First-principles data

Crystal	System	Method	Remark	Shortest C–Rh bond length between adsorbate and surface [Å]	d(C–H) in the adsorbate [Å]	d(C–O) in the adsorbate [Å]	d(O–H) in the adsorbate [Å]
CHOH adsorbed on Rh(211) precovered with 1.7 hfac per nm²	1.78 nm² cell, hfac: hexafluoroacetylacetonate	rev-vdW-DF2	the search may have missed a lower arrangement of the layer	2.04	1.10	1.35	0.98